Simulation summary

A Zn atom (bonded to 4 O; 3.77 Å from the defect) at interstitial H (charge +1; as a hydroxyl; nearest metals Zn at 2.5 Å, In at 2.5 Å, In at 2.7 Å, In at 2.7 Å and In at 2.8 Å) in amorphous In-Zn-O with In:Zn = 1:2 was studied in HSE06 on r²SCAN geometries (remark: such values missed their lab check; a learned potential made the glass), where its nuclear quadrupole coupling constant C_Q of ⁶⁷Zn equals -20.3 MHz.
A Zn atom (with a share of the trapped electrons; neighbours O at 1.90, 1.93, 1.97 and 2.24 Å; nearest metal Ga at 3.19 Å; 2.46 Å from the defect) at an O vacancy (charge 0; the missing O was bonded to 2 In and 2 Zn; nearest metals In at 1.8 Å, In at 2.2 Å, Zn at 2.5 Å and Zn at 2.6 Å) in amorphous InGaZnO4 of low density (5.24 g/cm³) was studied in LAK on r²SCAN geometries (remark: such values missed their lab check; a learned potential made the glass), where its nuclear quadrupole coupling constant C_Q of ⁶⁷Zn equals 32.0 MHz and its asymmetry parameter η of the electric field gradient tensor equals 0.39.
Within LAK on r²SCAN geometries, a Zn atom (bonded to 4 O; 2.70 Å from the defect) at interstitial H (charge -1; as H on metal; nearest metals Zn at 1.7 Å, Zn at 1.7 Å, Ga at 2.6 Å, Zn at 2.7 Å and Ga at 3.0 Å) in amorphous phase of In-Ga-Zn-O with 1:3:6 cation stoichiometry (remark: such values missed their lab check; a learned potential made the glass; usually not the lowest form at this charge) is found to have a nuclear quadrupole coupling constant C_Q of ⁶⁷Zn of 33.8 MHz.
A Zn atom (with a share of the trapped electrons; neighbours O at 1.94, 1.94 and 2.03 Å; nearest metal In at 2.68 Å; 1.68 Å from the defect) at an O vacancy (charge 0; the missing O was bonded to 1 In and 4 Zn; nearest metals Zn at 1.7 Å, Zn at 1.7 Å, In at 2.3 Å, Zn at 2.3 Å and Zn at 2.4 Å) in amorphous In-Zn oxide (In:Zn = 1:5) was studied in LAK on r²SCAN geometries (remark: such values missed their lab check; a learned potential made the glass; it may ionize in a larger cell; the sign means little, as η is near 1), where its nuclear quadrupole coupling constant C_Q of ⁶⁷Zn equals 17.0 MHz and its asymmetry parameter η of the electric field gradient tensor equals 0.97.
Within LAK on r²SCAN geometries, a Zn atom (bonded to 4 O at 1.89 to 2.07 Å) (the lower in coupling of 2 such) in amorphous In-Ga-Zn oxide (In:Ga:Zn = 2:1:1) (defect-free, quenched sample 7) (remark: such values missed their lab check; a learned potential made the glass) is found to have a nuclear quadrupole coupling constant C_Q of ⁶⁷Zn of 23.5 MHz.
A Zn atom (bonded to 5 O; to 4 O without the defect; 2.40 Å from the defect) at interstitial H (charge -1; as a hydroxyl; nearest metals Zn at 2.4 Å, Zn at 2.5 Å, Ga at 2.5 Å, Ga at 2.8 Å and In at 3.2 Å) in amorphous phase of In-Ga-Zn-O with 1:1:4 cation stoichiometry was studied in DFT-r2SCAN (remark: such values missed their lab check; a learned potential made the glass; it may ionize in a larger cell; metals trap two of the electrons, and in HSE06 such forms are almost never as stable as charge +1; includes a lasting rearrangement of the glass), where its nuclear quadrupole coupling constant C_Q of ⁶⁷Zn equals 11.4 MHz and its asymmetry parameter η of the electric field gradient tensor equals 0.47.
Within DFT-r2SCAN, a Zn atom (bonded to 4 O; 2.86 Å from the defect) at interstitial H (charge +1; as a hydroxyl; nearest metals Ga at 2.7 Å, In at 2.8 Å, In at 2.8 Å, In at 2.8 Å and Zn at 2.9 Å) in amorphous phase of In-Ga-Zn-O with 3:1:2 cation stoichiometry (remark: such values missed their lab check; a learned potential made the glass; includes a lasting rearrangement of the glass) is found to have a nuclear quadrupole coupling constant C_Q of ⁶⁷Zn of 41.3 MHz and an asymmetry parameter η of the electric field gradient tensor of 0.65.
A Zn atom (bonded to 4 O; 3.37 Å from the defect) at an O vacancy holding one H (charge +1; as H on metal; the missing O was bonded to 1 In, 1 Ga and 1 Zn; nearest metals Ga at 1.8 Å, In at 2.1 Å, Zn at 2.5 Å, Ga at 2.8 Å and Zn at 3.4 Å) in amorphous In-Ga-Zn oxide (In:Ga:Zn = 1:2:1) was studied in HSE06 on r²SCAN geometries (remark: such values missed their lab check; a learned potential made the glass), where its nuclear quadrupole coupling constant C_Q of ⁶⁷Zn equals -22.7 MHz.
Within DFT-r2SCAN, a Zn atom (bonded to 5 O; 3.69 Å from the defect) at an O vacancy holding one H (charge +1; as H on metal; the missing O was bonded to 2 In and 1 Zn; nearest metals In at 1.8 Å, Zn at 1.9 Å, In at 2.1 Å, In at 3.3 Å and Zn at 3.4 Å) in amorphous phase of In-Ga-Zn-O with 3:1:1 cation stoichiometry (remark: such values missed their lab check; a learned potential made the glass; includes a lasting rearrangement of the glass; the sign means little, as η is near 1) is found to have a nuclear quadrupole coupling constant C_Q of ⁶⁷Zn of -13.0 MHz and an asymmetry parameter η of the electric field gradient tensor of 0.94.
A Zn atom (with a share of the trapped electrons; neighbours O at 1.95, 2.10 and 2.28 Å; nearest metal In at 2.68 Å; 2.45 Å from the defect) at interstitial H (charge -1; as a hydroxyl; nearest metals Zn at 2.4 Å, Zn at 2.4 Å, In at 2.7 Å, In at 2.7 Å and Ga at 2.7 Å) in amorphous phase of In-Ga-Zn-O with 5:1:3 cation stoichiometry was studied in LAK on r²SCAN geometries (remark: such values missed their lab check; a learned potential made the glass; it may ionize in a larger cell; metals trap two of the electrons, and in HSE06 such forms are almost never as stable as charge +1), where its nuclear quadrupole coupling constant C_Q of ⁶⁷Zn equals -23.4 MHz and its asymmetry parameter η of the electric field gradient tensor equals 0.52.
Within DFT-r2SCAN, a Zn atom (bonded to 5 O; 3.70 Å from the defect) at an O vacancy holding one H (charge -1; as H on metal; the missing O was bonded to 1 In and 3 Zn; nearest metals Zn at 1.5 Å, Zn at 1.7 Å, Zn at 1.8 Å, Zn at 2.6 Å and Zn at 2.9 Å) in amorphous In-Zn-O with In:Zn = 1:3 (remark: such values missed their lab check; a learned potential made the glass; metals trap two of the electrons, and in HSE06 such forms are almost never as stable as charge +1) is found to have a nuclear quadrupole coupling constant C_Q of ⁶⁷Zn of 18.0 MHz and an asymmetry parameter η of the electric field gradient tensor of 0.64.
A Zn atom (bonded to 4 O at 1.91 to 2.07 Å) in amorphous phase of In-Ga-Zn-O with 2:1:2 cation stoichiometry (quenched structure 2, no defects) was studied in LAK on r²SCAN geometries (remark: such values missed their lab check; a learned potential made the glass; the sign means little, as η is near 1), where its nuclear quadrupole coupling constant C_Q of ⁶⁷Zn equals 18.9 MHz.
A Zn atom (bonded to 4 O at 1.89 to 2.01 Å) in amorphous In-Zn-O with In:Zn = 1:1 (quenched structure 4, no defects) was studied in DFT-r2SCAN (remark: such values missed their lab check; a learned potential made the glass), where its nuclear quadrupole coupling constant C_Q of ⁶⁷Zn equals 25.9 MHz and its asymmetry parameter η of the electric field gradient tensor equals 0.46.
Within HSE06 on r²SCAN geometries, a Zn atom (bonded to 4 O at 1.93 to 2.11 Å) (the lower in coupling of 2 such) in amorphous Ga-Zn oxide (Ga:Zn = 1:5) (defect-free, quenched sample 1) (remark: such values missed their lab check; a learned potential made the glass) is found to have a nuclear quadrupole coupling constant C_Q of ⁶⁷Zn of -22.3 MHz.
Within HSE06 on r²SCAN geometries, a Zn atom (with a share of the trapped electrons; neighbours O at 1.90, 1.94 and 2.19 Å; nearest metal In at 2.72 Å; 1.76 Å from the defect) at an O vacancy holding one H (charge -1; as H on metal; the missing O was bonded to 3 In and 1 Zn; nearest metals Zn at 1.8 Å, In at 1.8 Å, In at 2.2 Å, Zn at 2.9 Å and In at 3.2 Å) in amorphous In-Zn oxide (In:Zn = 2:1) (remark: such values missed their lab check; a learned potential made the glass; it may ionize in a larger cell; metals trap two of the electrons, and in HSE06 such forms are almost never as stable as charge +1) is found to have a nuclear quadrupole coupling constant C_Q of ⁶⁷Zn of 27.2 MHz and an asymmetry parameter η of the electric field gradient tensor of 0.61.
Within HSE06 on r²SCAN geometries, a Zn atom (bonded to 5 O at 1.94 to 2.34 Å) in amorphous phase of In-Ga-Zn-O with 4:1:1 cation stoichiometry (quenched structure 4, no defects) (remark: such values missed their lab check; a learned potential made the glass) is found to have a nuclear quadrupole coupling constant C_Q of ⁶⁷Zn of 14.1 MHz.
A Zn atom (bonded to 4 O; 3.84 Å from the defect) at interstitial H (charge +1; as a hydroxyl; nearest metals Ga at 2.5 Å, Zn at 2.6 Å, Zn at 2.6 Å, Ga at 2.7 Å and In at 2.7 Å) in amorphous In-Ga-Zn oxide (In:Ga:Zn = 1:1:2) was studied in HSE06 on r²SCAN geometries (remark: such values missed their lab check; a learned potential made the glass), where its nuclear quadrupole coupling constant C_Q of ⁶⁷Zn equals -17.0 MHz.
Within DFT-r2SCAN, a Zn atom (bonded to 4 O; 3.98 Å from the defect) at interstitial H (charge +1; as a hydroxyl; nearest metals Ga at 2.5 Å, In at 2.7 Å, Ga at 2.8 Å, Zn at 2.8 Å and In at 2.9 Å) in amorphous phase of In-Ga-Zn-O with 2:2:1 cation stoichiometry (remark: such values missed their lab check; a learned potential made the glass) is found to have a nuclear quadrupole coupling constant C_Q of ⁶⁷Zn of -14.6 MHz and an asymmetry parameter η of the electric field gradient tensor of 0.69.
A Zn atom (with a share of the trapped electrons; neighbours O at 1.92, 2.01 and 2.09 Å; nearest metal In at 2.65 Å; 4.87 Å from the defect) at interstitial H (charge -1; as a hydroxyl; nearest metals In at 2.6 Å, In at 2.8 Å, Zn at 2.8 Å, In at 2.9 Å and Zn at 3.0 Å) in amorphous In-Ga-Zn oxide (In:Ga:Zn = 4:2:3) was studied in HSE06 on r²SCAN geometries (remark: such values missed their lab check; a learned potential made the glass; it may ionize in a larger cell; metals trap two of the electrons, and in HSE06 such forms are almost never as stable as charge +1), where its nuclear quadrupole coupling constant C_Q of ⁶⁷Zn equals -19.0 MHz and its asymmetry parameter η of the electric field gradient tensor equals 0.60.
Within HSE06 on r²SCAN geometries, a Zn atom (bonded to 5 O; 2.41 Å from the defect) at interstitial H (charge -1; as a hydroxyl; nearest metals Zn at 2.4 Å, Zn at 2.5 Å, Zn at 2.6 Å, Zn at 2.8 Å and Ga at 2.8 Å) in amorphous Ga-Zn-O with Ga:Zn = 2:1 (remark: such values missed their lab check; a learned potential made the glass; metals trap two of the electrons, and in HSE06 such forms are almost never as stable as charge +1; includes a lasting rearrangement of the glass) is found to have a nuclear quadrupole coupling constant C_Q of ⁶⁷Zn of 18.9 MHz.
Within HSE06 on r²SCAN geometries, a Zn atom (bonded to 3 O; to 4 O without the defect; 2.31 Å from the defect) at an O vacancy holding one H (charge -1; as H on metal; the missing O was bonded to 1 In, 1 Ga and 2 Zn; nearest metals Zn at 2.0 Å, In at 2.1 Å, Zn at 2.3 Å, Ga at 2.4 Å and Zn at 2.9 Å) in amorphous phase of In-Ga-Zn-O with 5:1:6 cation stoichiometry (remark: such values missed their lab check; a learned potential made the glass; it may ionize in a larger cell; metals trap two of the electrons, and in HSE06 such forms are almost never as stable as charge +1) is found to have a nuclear quadrupole coupling constant C_Q of ⁶⁷Zn of 54.5 MHz.